Calculated properties

When tetrakis(dimethylamido)hafnium adsorbed on a full inhibitor layer of 1,3-dimethylimidazol-2-ylidene (bound by IMe → C5H7N2* + ½ H2; 3.8 per nm²), less one molecule per cell, on bare Ru(0001) (1.57 nm² cell, gas at 10 Pa) is calculated with transition-state theory on r2SCAN+rVV10 (remark: not checked against measurements; with estimated vibrations), the log10 of the equilibrium site occupancy (fraction of sites) by the intact molecule at 250 °C, neglecting reactions is -5.7.
We ran transition-state theory on optB88-vdW//r2SCAN+rVV10 on MoO2Cl2 adsorbed on a full inhibitor layer of HCOOH (bound by HCOOH + OH* → CHO2* + H2O; 4.1 per nm²), less one molecule per cell, on amorphous SiO2 with 4.1 OH per nm² (1.45 nm² cell, gas at 10 Pa) (remark: not checked against measurements; one patch of a glass that a learned potential made; the slab has a lower form; with estimated vibrations) and found that its log10 of the equilibrium site occupancy (fraction of sites) by the intact molecule at 400 °C, neglecting reactions is -5.9.
We ran transition-state theory on HSE06-D3(BJ)//r2SCAN+rVV10 on MoCl5 adsorbed on a full inhibitor layer of (dimethylamino)trimethylsilane (bound by SiMe3(NMe2) + H* → SiC3H9* + C2H7N; 2.5 per nm²) on amorphous Si<sub>2</sub>N<sub>2</sub>O functionalized with NH<sub>2</sub> at 1.7/nm², OH at 3.4/nm² and NH at 3.4/nm² (lateral cell area 1.18 nm², under 10 Pa of gas) (remark: not checked against measurements; its electronic state is in doubt; one patch of a glass that a learned potential made; the slab has a lower form; with estimated vibrations) and found that its log10 of the equilibrium site occupancy (fraction of sites) by the intact molecule at 400 °C, neglecting reactions is -9.6.
When MoCl5 adsorbed on a full inhibitor layer of butylamine (bound by BuNH2 → C4H10N* + ½ H2; 5.6 per nm²) on bare TiN(100) surface (lateral cell area 1.78 nm², under 10 Pa of gas) is calculated with transition-state theory on r2SCAN+rVV10 (remark: not checked against measurements; the adsorbed precursor is ionized, so this holds only at about one per cell; with estimated vibrations), the log10 of the equilibrium site occupancy (fraction of sites) by the intact molecule at 400 °C, neglecting reactions is -1.8.
When Mo(CO)6 adsorbed on a full inhibitor layer of acetylacetone (enol) (bound by Hacac → C5H7O2* + ½ H2; 3.3 per nm²), less one molecule per cell, on Mo (110), bare (lateral cell area 1.54 nm², under 10 Pa of gas) is calculated with transition-state theory on rev-vdW-DF2//r2SCAN+rVV10 (remark: not checked against measurements; with estimated vibrations), the log10 of the equilibrium site occupancy (fraction of sites) by the intact molecule at 250 °C, neglecting reactions is -9.4.
When bis(cyclopentadienyl)dihydridomolybdenum adsorbed on amorphous Si<sub>3</sub>N<sub>4</sub> with 4.3×10¹⁴ cm⁻² NH<sub>2</sub> and 4.3×10¹⁴ cm⁻² NH (lateral cell area 1.16 nm², under 10 Pa of gas) is calculated with transition-state theory on r2SCAN+rVV10 (remark: not checked against measurements; one patch of a glass that a learned potential made; the slab has a lower form), the log10 of the equilibrium site occupancy (fraction of sites) by the intact molecule at 250 °C, neglecting reactions is -5.7.
We ran transition-state theory on optB88-vdW//r2SCAN+rVV10 on butylphosphonic acid adsorbed on hydroxylated monoclinic ZrO2(-111), with 4.5 bridging OH per nm² (1.33 nm² cell, gas at 10 Pa) (remark: not checked against measurements; includes a rearrangement of the surface) and found that its log10 of the equilibrium site occupancy (fraction of sites) by the intact molecule at 250 °C, neglecting reactions is 0.0.
We ran transition-state theory on rev-vdW-DF2//r2SCAN+rVV10 on butylphosphonic acid adsorbed on W (110), bare (lateral cell area 1.13 nm², under 10 Pa of gas) (remark: this method missed its lab check on desorption) and found that its log10 of the equilibrium site occupancy (fraction of sites) by the intact molecule at 250 °C, neglecting reactions is 0.0.
We ran transition-state theory on optB88-vdW//r2SCAN+rVV10 on trimethylaluminium adsorbed on a full inhibitor layer of (dimethylamino)trimethylsilane (bound by SiMe3(NMe2) + H* → SiC3H9* + C2H7N; 2.7 per nm²), less one molecule per cell, on a-Al<sub>2</sub>O<sub>3</sub> (7.2 OH/nm²) (lateral cell area 1.11 nm², under 10 Pa of gas) (remark: not checked against measurements; one patch of a glass that a learned potential made; the slab has a lower form; with estimated vibrations) and found that its log10 of the equilibrium site occupancy (fraction of sites) by the intact molecule at 250 °C, neglecting reactions is 0.0.
When tris(dimethylamino)(methyl)silane adsorbed on amorphous HfO2 with 6.7 OH per nm² (1.19 nm² cell, gas at 10 Pa) is calculated with transition-state theory on optB88-vdW//r2SCAN+rVV10 (remark: not checked against measurements; one patch of a glass that a learned potential made), the log10 of the equilibrium site occupancy (fraction of sites) by the intact molecule at 250 °C, neglecting reactions is -3.6.
When MoCl5 adsorbed on clean C54-TiSi<sub>2</sub>(001) (lateral cell area 1.57 nm², under 10 Pa of gas) is calculated with transition-state theory on optB88-vdW//r2SCAN+rVV10 (remark: not checked against measurements; the slab has a lower form), the log10 of the equilibrium site occupancy (fraction of sites) by the intact molecule at 250 °C, neglecting reactions is 0.0.